Calculations on an O atom (bonded to 1 In and 2 Zn; 3.06 Å from the defect) at an O vacancy (charge +2; the missing O was bonded to 2 In and 2 Zn; nearest metals Zn at 2.1 Å, In at 2.2 Å, In at 2.4 Å, Zn at 3.1 Å and In at 3.8 Å) in In-Ga-Zn oxide (amorphous, 3:1:1 metal atomic ratio) with HSE06 on r2SCAN geometries (remark: such values missed their lab check; a learned potential made the glass) yield a NQCC C_Q for ¹⁷O of 4.91 MHz.